| crystal | space group | method | result |
|---|---|---|---|
| RhLa4Te3 | P2/c | r2SCAN+rVV10 | calculated energy gap including spin-orbit interaction 0.00 eV |
| ordered Sr0.5Ca0.5At2 | P2/m | r2SCAN+rVV10 | hole density-of-states effective mass 0.86 mₑ; 300 K effective density of valence-band states NV 2e+19 per cm³; energy separation ΔE to the next valence band 0.13 eV |
| Co2HoSi2 | I4/mmm | r2SCAN | mean Bader effective charge QB of Ho 1.63 e; mean Bader effective charge QB of Co -0.65 e; mean Bader effective charge QB of Si -0.16 e |
| CeIBr3 | C2/m | r2SCAN+rVV10 shifted to the HSE06 gap | n (λ = 589 nm, E at 27° to a) 2.33; refractive index at 589 nm for light polarized along b 2.25; n at 589 nm along the indicatrix axis 23° from the crystallographic c axis 3.23 |
| Nb2TaGe6 | C222 | r2SCAN | single-crystal elastic constant C11 293 GPa; single-crystal elastic constant C12 72.7 GPa; single-crystal elastic constant C13 75.7 GPa; single-crystal elastic constant C22 291 GPa; single-crystal elastic constant C23 75.7 GPa; single-crystal elastic constant C33 404 GPa |
| monoclinic Bi5O7I | - | r2SCAN+rVV10 | D_calc 8.76 g/cm³ |
| AuTbSrTe3 | Cmcm | r2SCAN+rVV10 | electron effective mass me* along the a direction 0.34 mₑ; effective mass of electrons along the crystallographic c axis 1.4 mₑ; electron mass parallel to the b-axis 1.8 mₑ |
| FrMn2O4 | P-1 | r2SCAN+U | ΔHf -1.81 eV/atom |
| Y(BH4)3 | Fm-3c | HSE06 | calculated direct band gap 5.89 eV; calculated energy gap including spin-orbit interaction 5.87 eV |
| InPdTm | P-62m | r2SCAN | ε″ (interband, 0.5 eV) 32; ε″ (interband, 0.75 eV) 27; ε″ (interband, 1 eV) 29; ε″ (interband, 1.25 eV) 31; ε″ (interband, 1.5 eV) 20; ε″ (interband, 2 eV) 14 |
| Pt3Y8Se4S | R-3m | r2SCAN | intraband plasma frequency 2.45 eV; Fermi-surface rms average of vF 3.01 ×10⁵ m/s; interconnect figure of merit ρλ 27.0 ×10⁻¹⁶ Ω m²; minimum plasma energy ħω_p 2.27 eV; maximum plasma frequency 2.78 eV; resistivity × MFP along the best axis 22.5 ×10⁻¹⁶ Ω m² |
| Au9Pt3La | C2/m | r2SCAN | V/N 18.8 Å3/atom |
| Zn4AuPt3 | P4/mmm | r2SCAN | DOS at EF with SOC 0.25 per eV per atom |
| C24H18BrCo2KO8 | P-1 | r2SCAN+rVV10 | mean Bader effective charge QB of K 0.91 e; mean Bader effective charge QB of Co 0.80 e; mean Bader effective charge QB of H 0.20 e; mean Bader effective charge QB of C 0.20 e; mean Bader effective charge QB of O -1.25 e; mean Bader effective charge QB of Br -0.78 e |
| C14H28MnN6O4S2 | P-1 | r2SCAN+rVV10 | single-crystal elastic constant C45 -4.9 GPa; single-crystal elastic constant C46 -2.1 GPa; single-crystal elastic constant C56 -1.1 GPa |
| RbLiCoO3 | Cmcm | r2SCAN+U | number of electrons in occupied 4p states per Rb atom 5.9; Rb 4p-band center vs. VBM (occupied states) -9.17 eV; number of electrons in occupied 3d states per Co atom 6.9; Co 3d-band center vs. VBM (occupied states) -4.00 eV; number of electrons in occupied 2p states per O atom 5.1; O 2p-band center vs. VBM (occupied states) -2.36 eV |
| Mn2Al3 | P4132 | r2SCAN | d ln M/d ln V 2.04; hydrostatic bulk modulus 83.9 GPa |
| C32H30Si2 | P-1 | r2SCAN+rVV10 | electron density-of-states effective mass 3.2 mₑ; 300 K effective density of conduction-band states NC 1.4e+20 per cm³; energy difference between the first and second conduction bands 1.74 eV; effective mass of a hole (m*h) 11 mₑ; hole density-of-states effective mass 7.3 mₑ; 300 K effective density of valence-band states NV 4.9e+20 per cm³ |
| SnGa5Rh6 | Cmmm | r2SCAN | resistivity–mean free path product along the worst axis 18.0 ×10⁻¹⁶ Ω m² |
| NiMgSi2 | P2_1/m | r2SCAN | λ_dip (reflectance) 610 nm; reflectance at the dip 43 % |
| lithium thioantimonate | I-42m | r2SCAN shifted to the HSE06 gap | direct-transition absorption onset at α = 1 × 10⁴ cm⁻¹ 3.40 eV; calculated onset energy in excess of the band gap Eg 0.07 eV; direct-transition absorption onset at α = 10 × 10⁴ cm⁻¹ 3.61 eV; absorption coefficient at 589 nm from direct transitions 0.00 per μm; limiting efficiency of a 0.5-micrometre-thick solar cell based on the direct absorption spectrum 1.7 % |
| Rh9FeTa2 | P4/mmm | r2SCAN | d ln M/d ln V 0.79; hydrostatic bulk modulus 268 GPa |
| CuLaC | C2/m | r2SCAN | number of electrons in occupied 2p states per C atom 3.0; occupied C 2p band center relative to the Fermi level -4.36 eV |
| Y5P4Se | Immm | r2SCAN | electric field gradient Vzz at Se -2.85 ×10²¹ V/m²; ηQ(Se) 0.11 |
| NpIn2LiCl6 | C2/m | r2SCAN+rVV10 shifted to the HSE06 gap | n∞ 1.95; optical dielectric constant 3.78; real refractive index (589 nm) 2.01; optical birefringence (λ → ∞) 0.044; 589 nm birefringence 0.055; Vd 21 |
| C9H3N3 | P21 | HSE06 | calculated direct band gap 4.53 eV; calculated energy gap including spin-orbit interaction 4.52 eV |
| EuRaF5 | C2/c | r2SCAN shifted to the HSE06 gap | n∞ 1.51; optical dielectric constant 2.29; real refractive index (589 nm) 1.52; optical birefringence (λ → ∞) 0.016; 589 nm birefringence 0.016; Vd 110 |
| Ba6Pd2Ge | Fmmm | r2SCAN+rVV10 | single-crystal elastic constant C44 4.7 GPa; single-crystal elastic constant C55 17.8 GPa; single-crystal elastic constant C66 4.5 GPa |
| InAl3B4O12 | R32 | HSE06 | calculated direct band gap 4.95 eV; calculated energy gap including spin-orbit interaction 4.87 eV |
| Co5Fe4 | I4/mmm | r2SCAN | V/N 11.4 Å3/atom |
| HfCoRuSn | F-43m | r2SCAN | magnitude of the Co spin magnetic moment with spin-orbit coupling 1.42 Bohr magnetons; magnitude of the Ru spin magnetic moment with spin-orbit coupling 0.21 Bohr magnetons |
| sodium hexafluorobismuthate | R-3 | r2SCAN | average Bader volume of Na 8.2 Å3; average Bader volume of Bi 11.6 Å3; average Bader volume of F 17.3 Å3 |